[r2SCAN] orthorhombic AlCu2Sr2Zn [Ibam, #72]: imaginary part of the dielectric constant due to interband transitions at 0.5 eV = 65, imaginary part of the dielectric constant due to interband transitions at 0.75 eV = 30, imaginary part of the dielectric constant due to interband transitions at 1 eV = 29, imaginary part of the dielectric constant due to interband transitions at 1.25 eV = 23, imaginary part of the dielectric constant due to interband transitions at 1.5 eV = 24, imaginary part of the dielectric constant due to interband transitions at 2 eV = 11
[r2SCAN] Ti2MoSn [P4/mmm]: imaginary part of the dielectric constant due to interband transitions at 0.5 eV = 38, imaginary part of the dielectric constant due to interband transitions at 0.75 eV = 32, imaginary part of the dielectric constant due to interband transitions at 1 eV = 29, imaginary part of the dielectric constant due to interband transitions at 1.25 eV = 26, imaginary part of the dielectric constant due to interband transitions at 1.5 eV = 27, imaginary part of the dielectric constant due to interband transitions at 2 eV = 32
[r²SCAN+rVV10] monoclinic BiSe4Y5 [C2/m, #12]: imaginary part of the dielectric constant due to interband transitions at 3 eV = 5.7, imaginary part of the dielectric constant due to interband transitions at 5 eV = 6.5
[r2SCAN] Sc2MnPd [P4/mmm]: imaginary part of the dielectric constant due to interband transitions at 0.5 eV = 30, imaginary part of the dielectric constant due to interband transitions at 0.75 eV = 17, imaginary part of the dielectric constant due to interband transitions at 1 eV = 19, imaginary part of the dielectric constant due to interband transitions at 1.25 eV = 18, imaginary part of the dielectric constant due to interband transitions at 1.5 eV = 17, imaginary part of the dielectric constant due to interband transitions at 2 eV = 8.6
[r2SCAN] tetragonal Ca2CuGe3Pt4 [P-4m2, #115]: imaginary part of the dielectric constant due to interband transitions at 0.5 eV = 61, imaginary part of the dielectric constant due to interband transitions at 0.75 eV = 41, imaginary part of the dielectric constant due to interband transitions at 1 eV = 25, imaginary part of the dielectric constant due to interband transitions at 1.25 eV = 25, imaginary part of the dielectric constant due to interband transitions at 1.5 eV = 25, imaginary part of the dielectric constant due to interband transitions at 2 eV = 13
[r2SCAN] tetragonal Nb9Ni4Si [I4/mcm, #140]: imaginary part of the dielectric constant due to interband transitions at 3 eV = 19, imaginary part of the dielectric constant due to interband transitions at 5 eV = 11
[r2SCAN] V2RhIr3 [Cmmm]: imaginary part of the dielectric constant due to interband transitions at 3 eV = 29, imaginary part of the dielectric constant due to interband transitions at 5 eV = 9.0
[r2SCAN] cubic Au7Cd16Na6 [Fm-3m, #225]: imaginary part of the dielectric constant due to interband transitions at 0.5 eV = 130, imaginary part of the dielectric constant due to interband transitions at 0.75 eV = 72, imaginary part of the dielectric constant due to interband transitions at 1 eV = 38, imaginary part of the dielectric constant due to interband transitions at 1.25 eV = 28, imaginary part of the dielectric constant due to interband transitions at 1.5 eV = 27, imaginary part of the dielectric constant due to interband transitions at 2 eV = 17
[r2SCAN] orthorhombic Pd3Pt4Sn [Pmma, #51]: imaginary part of the dielectric constant due to interband transitions at 0.5 eV = 109, imaginary part of the dielectric constant due to interband transitions at 0.75 eV = 66, imaginary part of the dielectric constant due to interband transitions at 1 eV = 49, imaginary part of the dielectric constant due to interband transitions at 1.25 eV = 38, imaginary part of the dielectric constant due to interband transitions at 1.5 eV = 29, imaginary part of the dielectric constant due to interband transitions at 2 eV = 19
[r2SCAN] hexagonal GaTiZr [P63/mmc, #194]: imaginary part of the dielectric constant due to interband transitions at 3 eV = 14, imaginary part of the dielectric constant due to interband transitions at 5 eV = 7.8
[r2SCAN] orthorhombic MgNi2Y [Amm2, #38]: imaginary part of the dielectric constant due to interband transitions at 3 eV = 14, imaginary part of the dielectric constant due to interband transitions at 5 eV = 3.8
[r2SCAN] tetragonal Au4PtY5 [P4/mmm, #123]: imaginary part of the dielectric constant due to interband transitions at 0.5 eV = 65, imaginary part of the dielectric constant due to interband transitions at 0.75 eV = 39, imaginary part of the dielectric constant due to interband transitions at 1 eV = 19, imaginary part of the dielectric constant due to interband transitions at 1.25 eV = 12, imaginary part of the dielectric constant due to interband transitions at 1.5 eV = 6.2, imaginary part of the dielectric constant due to interband transitions at 2 eV = 5.1